Computed values

Formula & Symmetry & Method & Result \\
\hline
monoclinic Sc2NiSi & P2_1/m & r2SCAN & imaginary dielectric function ε2 (interband only) at 0.5 eV 42; imaginary dielectric function ε2 (interband only) at 0.75 eV 43; imaginary dielectric function ε2 (interband only) at 1 eV 39; imaginary dielectric function ε2 (interband only) at 1.25 eV 34; imaginary dielectric function ε2 (interband only) at 1.5 eV 25; imaginary dielectric function ε2 (interband only) at 2 eV 17 \\
β-protactinium trihydride & - & r2SCAN & imaginary dielectric function ε2 (interband only) at 3 eV 7.4; imaginary dielectric function ε2 (interband only) at 5 eV 8.7 \\
HfCuZn & Immm & r2SCAN & imaginary dielectric function ε2 (interband only) at 0.5 eV 28; imaginary dielectric function ε2 (interband only) at 0.75 eV 20; imaginary dielectric function ε2 (interband only) at 1 eV 23; imaginary dielectric function ε2 (interband only) at 1.25 eV 24; imaginary dielectric function ε2 (interband only) at 1.5 eV 22; imaginary dielectric function ε2 (interband only) at 2 eV 22 \\
tetragonal La5NiZn4 & P4/mmm & r2SCAN & imaginary dielectric function ε2 (interband only) at 3 eV 8.9; imaginary dielectric function ε2 (interband only) at 5 eV 6.7 \\
orthorhombic K3In2Bi2 & Immm & r2SCAN+rVV10 & imaginary dielectric function ε2 (interband only) at 0.5 eV 0.55; imaginary dielectric function ε2 (interband only) at 0.75 eV 2.0; imaginary dielectric function ε2 (interband only) at 1 eV 4.6; imaginary dielectric function ε2 (interband only) at 1.25 eV 7.2; imaginary dielectric function ε2 (interband only) at 1.5 eV 8.3; imaginary dielectric function ε2 (interband only) at 2 eV 8.9 \\
orthorhombic ZrGaSn & Cmcm & r2SCAN & imaginary dielectric function ε2 (interband only) at 3 eV 19; imaginary dielectric function ε2 (interband only) at 5 eV 11 \\
SrPt4Si12 & Im-3 & r2SCAN & imaginary dielectric function ε2 (interband only) at 3 eV 13; imaginary dielectric function ε2 (interband only) at 5 eV 8.8 \\
tetragonal HfCuSiP & P4/nmm & r2SCAN & imaginary dielectric function ε2 (interband only) at 3 eV 15; imaginary dielectric function ε2 (interband only) at 5 eV 15 \\